Simulation summary

r2SCAN ΔSCF on r2SCAN+rVV10 geometries run on amorphous SiO2 with 4.1 OH per nm², C atom (in C9H24HfN3; bonded to 3 H and N; one of 3 alike) of the adsorbed product of the step O-H* + Hf(NEtMe)4 → O-Hf(NEtMe)3* + HNEtMe, coverage 0.69 per nm² (remark: its lab check passed, but had no case like this; one small patch, and a learned potential made the glass; the surface is metastable, as it has a lower form; the product may have lower forms) finished: BE(C 1s) relative to E_vac of the surface prior to adsorption (single-line experimental calibration) = 291.12 eV